DFT results

- CaMnSiO₄ in No. 62, 300 K: r2SCAN+U median phonon mean free path for heat conduction 34 nm, median group velocity of heat-carrying phonons 3.4 km s⁻¹, median relaxation time of heat-carrying phonons 8.8 ps
- potassium sodalite (K₄Al₃Si₃O₁₂Cl), 600 K: DFT (r2SCAN) median phonon mean free path for heat conduction 8.0 nm, median group velocity of heat-carrying phonons 3.2 km s⁻¹, median relaxation time of heat-carrying phonons 3.6 ps